Computed values

| Crystal | System | Functional | Remark | Result |
|---|---|---|---|---|
| Na/Nb co-doped SrTiO3 perovskite (1 Na replacing Sr and 1 Nb replacing Ti per 8 f.u.) | single SQS supercell, relaxed to zero stress, Cm symmetry, pseudocubic lattice with a ≤ b ≤ c, monodomain at 0 K, strain clamped | DFT (PBEsol) | the same calculation in r2SCAN+rVV10 missed its lab check; a very soft mode makes the permittivity uncertain along one axis; the cell is polar, so this may be a frozen ferroelectric's response; omits the quantum motion that keeps real SrTiO3 non-polar | lowest principal static permittivity 82.2; middle principal static permittivity 122; highest principal static permittivity 209 |
| perovskite CaTiO3 with 1 La for Ca and 1 Sc for Ti in 8 formula units | one quasi-random cell, stress-free, space group P1, pseudocubic axes a ≤ b ≤ c, single domain at 0 K and fixed strain | DFT (PBEsol) | the same calculation in r2SCAN+rVV10 missed its lab check; the perovskite cell's tilts and polarity may come from its cation order; a very soft mode makes the permittivity uncertain along one axis; functionals disagree on how polar it is; the cell is polar, so this may be a frozen ferroelectric's response; r2SCAN+rVV10 overestimates undoped CaTiO3's permittivity | lowest principal static permittivity 123; middle principal static permittivity 142; highest principal static permittivity 289 |
| perovskite-type SrHfO3 in which 1 Sr are replaced by Bi and 1 Sr by K, per 8 formula units | minimum-energy configuration among those sampled, fully optimized, Pm symmetry, a ≤ b ≤ c in pseudocubic notation, monodomain, clamped-cell response at 0 K | DFT (LDA) | the same calculation in r2SCAN+rVV10 missed its lab check; the cell is polar, so this may be a frozen ferroelectric's response | lowest principal static permittivity 33.0; middle principal static permittivity 37.4; highest principal static permittivity 42.9 |
| perovskite SrHfO3 with 6 Hf replaced by Sn in a supercell of 8 formula units | single-domain crystal at 0 K modeled by one zero-stress SQS, strain held fixed, space group P-1, pseudocubic lattice constants a ≤ b ≤ c | DFT (LDA) | the same calculation in r2SCAN+rVV10 missed its lab check | lowest principal static permittivity 16.7; middle principal static permittivity 18.3; highest principal static permittivity 18.9 |
| Ruddlesden-Popper phase Sr4Ti3O10 with 2 K-for-Sr and 2 Ta-for-Ti substitutions per 2 formula units | lowest-energy ordering found, stress-free, C2 symmetry, axes from the undistorted Ruddlesden-Popper structure (a ≤ b), single-domain clamped crystal at 0 K | DFT (PBEsol) | the same calculation in r2SCAN+rVV10 missed its lab check; the Ruddlesden-Popper cell can't hold tilts that may lower it; a very soft mode makes the permittivity uncertain along one axis; the cell is polar, so this may be a frozen ferroelectric's response | lowest principal static permittivity 20.8; middle principal static permittivity 196; highest principal static permittivity 210 |
| Ruddlesden-Popper Sr5Ti4O13 with 2 La for Sr and 2 Sc for Ti in 2 formula units | lowest arrangement found, stress-free, space group P-1, the ideal Ruddlesden-Popper cell's axes a ≤ b, single domain at 0 K and fixed strain | r2SCAN+rVV10 with PBEsol's Born charges and ε∞ | this method missed its lab check | lowest principal static permittivity 30.5; middle principal static permittivity 104; highest principal static permittivity 130 |
| perovskite-phase BaTiO3 with 1 calcium substituted for titanium and 1 oxygen vacancy for every 8 formula units | minimum-energy configuration among those sampled, fully optimized, Pm symmetry, a ≤ b ≤ c in pseudocubic notation, monodomain, clamped-cell response at 0 K | DFT (LDA) | the same calculation in r2SCAN+rVV10 missed its lab check; functionals give different space groups; the cell is polar, so this may be a frozen ferroelectric's response | lowest principal static permittivity 23.4; highest principal static permittivity 173 |